{"formula": "Hf3Co8Cu", "sg": "R3m", "xc": "DFT (r2SCAN)", "calculated density [g/cm^3]": 11.28, "energy above the convex hull of competing phases [meV atom⁻¹]": 38, "E_coh [eV/atom]": 5.27, "density of states at the Fermi energy [per eV per atom]": 0.94}
{"formula": "Ca3N4U", "sg": "I4/mmm", "xc": "DFT (r2SCAN)", "calculated density [g/cm^3]": 5.84, "energy above the convex hull of competing phases [meV atom⁻¹]": 12, "E_coh [eV/atom]": 5.36}
{"formula": "SrCu4Si3", "sg": "P4/mmm", "xc": "DFT (r2SCAN)", "calculated density [g/cm^3]": 5.57, "energy above the convex hull of competing phases [meV atom⁻¹]": 94, "E_coh [eV/atom]": 4.12, "density of states at the Fermi energy [per eV per atom]": 0.39}
{"formula": "aluminium arsenite", "sg": "Pnma", "xc": "r2SCAN+rVV10", "calculated density [g/cm^3]": 5.09, "energy above the convex hull of competing phases [meV atom⁻¹]": 220, "E_coh [eV/atom]": 5.19}
{"formula": "Ag2CuGeO4", "sg": "C2/m", "xc": "r2SCAN+U", "calculated density [g/cm^3]": 7.11, "energy above the convex hull of competing phases [meV atom⁻¹]": -32}
{"formula": "CaBiSe2Br", "sg": "C2/m", "xc": "DFT (r2SCAN)", "calculated density [g/cm^3]": 5.27, "energy above the convex hull of competing phases [meV atom⁻¹]": 24, "E_coh [eV/atom]": 3.50}
{"formula": "F6KLiTi", "sg": "P21/c", "xc": "DFT (r2SCAN)", "calculated density [g/cm^3]": 2.77, "energy above the convex hull of competing phases [meV atom⁻¹]": 3, "E_coh [eV/atom]": 4.89}
{"formula": "NOZr3", "sg": "C2/m", "xc": "DFT (r2SCAN)", "calculated density [g/cm^3]": 6.98, "E_coh [eV/atom]": 6.81, "density of states at the Fermi energy [per eV per atom]": 0.429}
{"formula": "Dy6Pt2O", "sg": "P21/c", "xc": "DFT (r2SCAN)", "calculated density [g/cm^3]": 10.83, "energy above the convex hull of competing phases [meV atom⁻¹]": 21, "density of states at the Fermi energy [per eV per atom]": 0.79}
{"formula": "tetragonal sodium tantalum oxide", "sg": "P4/mbm", "xc": "r2SCAN+rVV10", "calculated density [g/cm^3]": 7.12, "energy above the convex hull of competing phases [meV atom⁻¹]": 11, "E_coh [eV/atom]": 6.51, "experiment": "NaTaO3 (perovskite type, Pnma): density 7.119 g/cm³ (X-ray cell volume)"}
{"formula": "PrCd3P3", "sg": "P63/mmc", "xc": "hybrid DFT (HSE06)", "calculated density [g/cm^3]": 5.61, "energy above the convex hull of competing phases [meV atom⁻¹]": -19}
{"formula": "InLiMgO3", "sg": "Imm2", "xc": "r2SCAN+rVV10", "calculated density [g/cm^3]": 5.30, "energy above the convex hull of competing phases [meV atom⁻¹]": 12, "E_coh [eV/atom]": 4.77}
{"formula": "La2InTe", "sg": "Cmcm", "xc": "r2SCAN+rVV10", "calculated density [g/cm^3]": 6.48, "energy above the convex hull of competing phases [meV atom⁻¹]": 9, "E_coh [eV/atom]": 4.65, "density of states at the Fermi energy [per eV per atom]": 0.60}
{"formula": "ordered Zr0.2Ti0.8C", "sg": "C2/m", "xc": "DFT (r2SCAN)", "calculated density [g/cm^3]": 5.29, "energy above the convex hull of competing phases [meV atom⁻¹]": 50, "E_coh [eV/atom]": 7.18, "density of states at the Fermi energy [per eV per atom]": 0.13}
{"formula": "ordered Hf0.5Zr2.5C2", "sg": "C2/m", "xc": "DFT (r2SCAN)", "calculated density [g/cm^3]": 7.30, "energy above the convex hull of competing phases [meV atom⁻¹]": 63, "E_coh [eV/atom]": 7.36, "density of states at the Fermi energy [per eV per atom]": 0.41}
{"formula": "Nd2Ni2Rh", "sg": "Cmce", "xc": "DFT (r2SCAN)", "calculated density [g/cm^3]": 8.86, "energy above the convex hull of competing phases [meV atom⁻¹]": 17, "density of states at the Fermi energy [per eV per atom]": 0.58}
{"formula": "BiS6Sb3", "sg": "Pmn21", "xc": "r2SCAN+rVV10", "calculated density [g/cm^3]": 5.15, "energy above the convex hull of competing phases [meV atom⁻¹]": 5, "E_coh [eV/atom]": 3.29}
{"formula": "Mn7GeN2", "sg": "P4/mmm", "xc": "DFT (r2SCAN)", "calculated density [g/cm^3]": 6.37, "energy above the convex hull of competing phases [meV atom⁻¹]": 20, "E_coh [eV/atom]": 3.94, "density of states at the Fermi energy [per eV per atom]": 0.50}
{"formula": "Se4SnZr", "sg": "Imm2", "xc": "r2SCAN+rVV10", "calculated density [g/cm^3]": 5.49, "energy above the convex hull of competing phases [meV atom⁻¹]": 58, "E_coh [eV/atom]": 4.32}
{"formula": "CaBiO3", "sg": "P21/c", "xc": "r2SCAN+rVV10", "calculated density [g/cm^3]": 6.94, "energy above the convex hull of competing phases [meV atom⁻¹]": 18, "E_coh [eV/atom]": 4.72}
{"formula": "In2IrLa", "sg": "Pbcm", "case": "ISPIN = 1", "xc": "DFT (r2SCAN)", "calculated density [g/cm^3]": 9.97, "E_coh [eV/atom]": 4.67, "density of states at the Fermi energy [per eV per atom]": 0.418}
{"formula": "ScRu3Al2", "sg": "Cmmm", "xc": "DFT-PBEsol", "calculated density [g/cm^3]": 7.89, "energy above the convex hull of competing phases [meV atom⁻¹]": 6, "density of states at the Fermi energy [per eV per atom]": 0.99}
{"formula": "CoZn4", "sg": "I4/m", "xc": "DFT (r2SCAN)", "calculated density [g/cm^3]": 8.21, "energy above the convex hull of competing phases [meV atom⁻¹]": 40, "E_coh [eV/atom]": 2.15, "density of states at the Fermi energy [per eV per atom]": 0.14}
{"formula": "β-germanium(IV) nitride", "sg": "P63/m", "xc": "DFT (r2SCAN)", "calculated density [g/cm^3]": 5.24, "energy above the convex hull of competing phases [meV atom⁻¹]": -129, "E_coh [eV/atom]": 4.52, "experiment": "Ge3N4 (hexagonal): density 5.25 g/cm³ (powder, 298 K)"}
{"formula": "CrFe3O16V4", "sg": "P2/m", "xc": "r2SCAN+U", "calculated density [g/cm^3]": 3.97, "energy above the convex hull of competing phases [meV atom⁻¹]": 4}
{"formula": "Ba2Fe2O5", "sg": "P4/mmm", "xc": "r2SCAN+U", "calculated density [g/cm^3]": 6.00, "energy above the convex hull of competing phases [meV atom⁻¹]": 44}
{"formula": "CaGe4O12Y2", "sg": "P4/nbm", "xc": "r2SCAN+rVV10", "calculated density [g/cm^3]": 4.59, "energy above the convex hull of competing phases [meV atom⁻¹]": 66, "E_coh [eV/atom]": 5.85}
{"formula": "InSnSb", "sg": "Imm2", "xc": "r2SCAN+rVV10", "calculated density [g/cm^3]": 7.23, "energy above the convex hull of competing phases [meV atom⁻¹]": 137, "E_coh [eV/atom]": 2.94, "density of states at the Fermi energy [per eV per atom]": 0.40}
{"formula": "Li2SiTe4Zn", "sg": "I-42m", "xc": "DFT (r2SCAN)", "calculated density [g/cm^3]": 4.44, "energy above the convex hull of competing phases [meV atom⁻¹]": 27, "E_coh [eV/atom]": 2.91}
{"formula": "CuGa4Pt", "sg": "P4/mmm", "xc": "DFT (r2SCAN)", "calculated density [g/cm^3]": 8.90, "energy above the convex hull of competing phases [meV atom⁻¹]": -1, "E_coh [eV/atom]": 3.85, "density of states at the Fermi energy [per eV per atom]": 0.33}
{"formula": "C2Ce4Cl5", "sg": "Immm", "xc": "DFT (r2SCAN)", "calculated density [g/cm^3]": 4.79, "E_coh [eV/atom]": 5.34, "density of states at the Fermi energy [per eV per atom]": 0.17}
{"formula": "FeSi-type ruthenium monosilicide", "xc": "r2SCAN+rVV10", "calculated density [g/cm^3]": 8.29, "energy above the convex hull of competing phases [meV atom⁻¹]": -77, "E_coh [eV/atom]": 6.41, "experiment": "density 8.25 g/cm³ (FeSi type)"}